Calculated properties

According to r2SCAN+D3(BJ), NbSe₅ (Cmcm) has a volume of 25 Å³ per atom. According to DFT-LDA, KNaHg₂Br₆ (R3̄) (remark: doubtful) has a hole mass (harmonic mean over directions) of 1.587 m_e. According to r²SCAN, TaPd₅Al (P4/mmm) has a lattice constant a of 3.985 Å and a lattice constant c of 6.865 Å. According to GGA-PBEsol, MnCu2Ni (P4/mmm) has a volume of 12 Å³ per atom. At the MACE-MPA-0 (machine-learned potential) level, the Ga_Tl defect in Tl₂Pt₂O₇ (Fd3̄m) (1 in 8) shows a substitution energy of -1.9 eV. At the HSE12 level, SrBiAsS6 (P312) (remark: doubtful: it includes the strain energy of another functional's geometry) shows an energy of mixing from SrBi2S6 and SrAs2S6 in the P-31m structure of 18.38 meV/atom. At the r²SCAN level, the MgLaCu₂Ga₂ (112̄0) surface (P3̄m1) (8.5 Å film) shows a mean distance to the nearest neighbour of 2.606 Å, a distance between the film's outermost nuclei of 6.470 Å and a shortest distance between two atoms of 2.416 Å. According to GGA-PBEsol, SrGa2Al (Pnma) has a density of states within about 0.4 eV of the Fermi level of 0.312 states/eV per atom. According to PET-MAD-S 1.6 (machine-learned potential), Pt₂GeBi (Pbcm) has a bulk modulus of 119 GPa. According to r²SCAN, the V_Ba⁰ defect in Ba₂CuWO₆ (I4/mmm) (30-atom cell) (remark: doubtful: the moment doesn't fit the electron count, so bands are partly filled on this k-mesh) has a calculated widest gap near the Fermi level of 1.321 eV and a calculated gap between filled and empty levels of 0.000 eV. According to GGA-PBEsol, a film with its surfaces parallel to the (110) planes of Ti₃RhPt₂ (about 8 Å thick ({110} on the underlying tetragonal axes), with Pd for the outermost Pt) (remark: doubtful) has a magnetic moment of 0.0 μB per atom. At the PET-OMat-S (machine-learned potential) level, the Te_Se defect in ordered In₀.₅Al₀.₅Se (I4/mcm) (1 in 16) shows a substitution energy of 0.7 eV.